Task: estimate the rev-vdW-DF2//r2SCAN+rVV10 result for tris(methylcyclopentadienyl)yttrium adsorbed on a full inhibitor layer of butanethiol (bound by BuSH + OH* → C4H9S* + H2O; 3.3 per nm²) on amorphous HfO2 with 6.7 OH per nm² (1.19 nm² cell) (remark: not checked against measurements; crowded by its periodic images; one patch of a glass that a learned potential made).
Answer: adsorption energy for molecular (undissociated) adsorption, negative if favorable -0.83 eV

Q: What does rev-vdW-DF2//r2SCAN+rVV10 give for the reaction O-H* + Hf(NMe2)4 → O-Hf(NMe2)3* + HNMe2 (Hf(NMe2)4 = tetrakis(dimethylamido)hafnium) at a full inhibitor layer of butylphosphonic acid (bound by BuPO3H2 + OH* → PC4H10O3* + H2O; 1.4 per nm²) on amorphous WO3 with 4.1 × 10¹⁴ OH/cm² (model of W native oxide) (1.46 nm² supercell) (remark: not checked against measurements; a higher saddle may lie on the way; an unconfirmed saddle; may be too low, as electrons probably enter the slab's coarsely sampled conduction band; one patch of a glass that a learned potential made)?
A: The saddle-point energy relative to the isolated reactants is -0.51 eV and the transition-state energy difference between the inhibited and uninhibited surfaces (inhibited − uninhibited, each at its best site) is 0.59 eV.

Task: estimate the rev-vdW-DF2//r2SCAN+rVV10 result for the reaction HfCp2Me2 → Hf(C5H5)2Me* + Me* (HfCp2Me2 = bis(cyclopentadienyl)dimethylhafnium) at a full inhibitor layer of 3-hexyne (bound by hexyne → C6H9* + ½ H2; 2.7 per nm²) on clean Cu(111) surface (1.48 nm² supercell) (remark: not checked against measurements; a product has no bond to the surface, and might desorb; the inhibitors move aside, over an unknown barrier).
Answer: reaction energy with the products still adsorbed, referenced to the separated reactants 1.09 eV

Task: estimate the transition-state theory on ωB97M-V//r2SCAN+rVV10 result for the reaction O-H* + Ir(MeCp)(chd) → O-Ir(MeCp)(chd·H)* (Ir(MeCp)(chd) = (1,3-cyclohexadiene)(methylcyclopentadienyl)iridium) on a-SiO2 with a surface OH coverage of 4.1 per nm² (surface cell area 1.45 nm², p = 10 Pa) (remark: r2SCAN+rVV10 missed its lab check on sticking probabilities; one patch of a glass that a learned potential made; the saddle may be that of another motion; the slab has a lower form; with estimated vibrations).
Answer: log10 k_fwd (k_fwd in s⁻¹, adsorbed reactant) at 250 °C 2.3

Q: What does transition-state theory on r2SCAN+rVV10 give for the reaction HfCl4 → HfCl3* + Cl* at a full inhibitor layer of benzoic acid (bound by PhCOOH → C7H5O2* + ½ H2; 2.0 per nm²) on clean W(110) surface (surface cell area 1.48 nm², p = 10 Pa) (remark: not checked against measurements; from a constrained structure, not a true saddle; no saddle was found; the inhibitors move aside, over an unknown barrier; with estimated vibrations)?
A: The log10 of forward reaction events per site per second at 250 °C, disregarding the reverse reaction is 4.1.

Q: What does r2SCAN+rVV10 give for the reaction MoCl5 → MoCl4(Cl)* + Cl* (in which the surface's Si-Cl bond parts, with what it took from the surface in brackets) on Cl-capped silicon (100)-(2×1) surface, one Cl on each atom of the dimers (1.18 nm² supercell) (remark: this method missed its lab check on barriers)?
A: The surface reaction barrier starting from the adsorbed state is 0.80 eV and the saddle-point energy relative to the isolated reactants is 0.41 eV.

Q: What does r2SCAN+rVV10 give for the reaction Mo(NtBu)2(NMe2)* + H2 → MoH(NtBu)2* + HNMe2 on amorphous Ta2O5 surface with 4.7 OH groups per nm² after bis(tert-butylimido)bis(dimethylamido)molybdenum reacts with O-H* to form O-Mo(NtBu)2(NMe2)* and release dimethylamine (1.27 nm² supercell) (remark: not checked against measurements; one patch of a glass that a learned potential made; the reference surface relaxed to a lower form; the slab has a lower form)?
A: The surface reaction barrier starting from the adsorbed state is 1.12 eV, the saddle-point energy relative to the isolated reactants is 1.05 eV, the reaction energy with the products still adsorbed, referenced to the separated reactants is -0.44 eV, the reaction energy to the fully separated products, referenced to the separated reactants is 0.88 eV and the energy required to desorb the gaseous product is 1.32 eV.

Task: estimate the r2SCAN+rVV10 result for the reaction O-[C8H11O2Si]* + MoO2Cl2 → O-MoOCl2(O[C8H11O2Si])* at a full inhibitor layer of trimethoxy(phenyl)silane (bound by SiPh(OMe)3 + H* → SiC8H11O2* + CH4O; 1.8 per nm²) on a-Al2O3 with a surface OH coverage of 7.2 per nm² (1.11 nm² supercell) (remark: an unconfirmed saddle; one patch of a glass that a learned potential made; the slab has a lower form).
Answer: reacting Si-O distance at the transition state (shorter of two) 1.63 Å, longer forming-or-breaking Si-O distance at the TS 2.99 Å and Mo–O distance of the forming or breaking bond in the activated complex 2.55 Å

Task: estimate the optB88-vdW//r2SCAN+rVV10 result for tris(acetylacetonato)iridium adsorbed on clean Ru(0001) surface (1.57 nm² supercell) (remark: not checked against measurements; crowded by its periodic images; the adsorbed molecule has a nearly broken bond).
Answer: adsorption energy for molecular (undissociated) adsorption, negative if favorable -3.34 eV

Task: estimate the transition-state theory on r2SCAN+rVV10 result for the reaction Ru(EtCp)2 → C14H17Ru* + H* (by C-H scission; Ru(EtCp)2 = bis(ethylcyclopentadienyl)ruthenium) at a full inhibitor layer of trimethoxy(propyl)silane (bound by Si(nPr)(OMe)3 → SiC6H15O3* + ½ H2; 1.4 per nm²) on clean Co(0001) surface (surface cell area 1.47 nm², p = 10 Pa) (remark: not checked against measurements; an unconfirmed saddle; the inhibitors move aside, over an unknown barrier; with estimated vibrations).
Answer: activation energy of the reaction from the adsorbed state, from the local Arrhenius slope at 250 °C 0.86 eV, log10 k_fwd (k_fwd in s⁻¹, adsorbed reactant) at 250 °C 4.8, decadic logarithm of the reverse reaction rate constant, k in s⁻¹, at 250 °C 2.8 and log10 of the reaction probability per impingement at T = 250 °C -5.6

Q: What does transition-state theory on rev-vdW-DF2//r2SCAN+rVV10 give for bis(ethylcyclopentadienyl)ruthenium adsorbed on a full inhibitor layer of aniline (bound by aniline + OH* → C6H6N* + H2O; 2.7 per nm²), less one molecule per cell, on amorphous MoO3 with 4.1 OH/nm² (model of the native oxide on Mo) (surface cell area 1.46 nm², p = 10 Pa) (remark: not checked against measurements; one patch of a glass that a learned potential made; with estimated vibrations)?
A: The common logarithm of the fraction of sites occupied by the intact molecule at equilibrium at 250 °C, disregarding reactions is -7.1.

Task: estimate the r2SCAN+rVV10 result for (1,3-cyclohexadiene)(p-cymene)ruthenium adsorbed on TiN(111) terminated by a full O overlayer where the next N plane would sit, with one H per three O (0.93 nm² supercell) (remark: crowded by its periodic images).
Answer: shift in the slab cell's dipole moment caused by adsorption (positive end towards vacuum counted as positive) 0.00 e Å, ΔΦ_ads 0.00 eV, zero-point energy correction to the adsorption energy 0.03 eV and harmonic-limit adsorption entropy at 250 °C, 1 bar -201 J/(mol K)